DFT results

| Compound | Space group | System | Theory | Remark | Result | lab value |
|---|---|---|---|---|---|---|
| rhombohedral ordered LiTa0.5Nb0.5O3 | R-3 | - | GGA-PBEsol | - | hole effective mass (harmonic mean over directions) 1.797 m_0; polycrystalline shear modulus in the Voigt-Reuss-Hill approximation 99.41 GPa; polycrystalline Young's modulus (Hill) 243.9 GPa; elastic modulus C11 270.3 GPa; elastic modulus C12 51.69 GPa | - |
| rhombohedral ordered YTe0.5Se0.5 | R-3m | - | optB88-vdW | - | density of electronic states g(E) within roughly 0.2 eV on either side of the Fermi level 0.434 states/eV per atom | - |
| rhombohedral ScGaAl2O6 | R3 | - | GGA-PBE | - | conduction-band effective mass 0.44 m_0 | - |
| orthorhombic ordered Sn0.5Ge0.25Si0.25O2 | Pmmm | - | GGA-PBE | - | isotropic aggregate V_S 4.060 km/s; Debye temperature from elastic constants 609.0 K | - |
| ZrPt3Se8 | P2/m | - | PBE+D3(BJ) | - | theoretical band gap E_g 0.00 eV | - |
| rhombohedral Nb5CN4 | R-3m | - | GGA-PBEsol | - | average volume per atom 10.6 A^3/atom | - |
| monoclinic Li4SnCO6 | C2 | at 16 GPa | r²SCAN | - | theoretical band gap E_g 4.50 eV | - |
| cubic BiSb | Fm-3m | - | r2SCAN+rVV10 | doubtful: it includes the strain energy of another functional's geometry | E − E(P21/m) 33.75 meV/atom | - |
| trigonal Cd6S3SeTe2 | P3m1 | +4.5% biaxial strain in the (0001) plane | GGA-PBEsol | doubtful: the gap is so narrow that the bands may be crossed or inverted | theoretical band gap E_g 0.11 eV | - |
| zinc blende MnTe | - | at 3 GPa | GGA-PBE | - | density of electronic states g(E) within roughly 0.2 eV on either side of the Fermi level 0.554 states/eV per atom; mean magnitude of the group velocity on the Fermi surface 2.253 10⁵ m/s; spin polarisation near the Fermi level -46.27 %; maximum site-projected spin moment 4.245 μB | MnTe (NiAs type, P63/mmc) at ambient pressure: ordered moment 5 μB (for Mn) |
| monoclinic ordered Mg0.25Zn0.75O | Cm | -2.4% biaxial strain in the (100) plane | r²SCAN | - | average volume per atom 11.5 A^3/atom | - |
| monoclinic ZrGe3Si2N8 | C2 | -1.5% biaxial strain in the (001) plane | GGA-PBEsol | - | conduction-band effective mass 0.37 m_0 | - |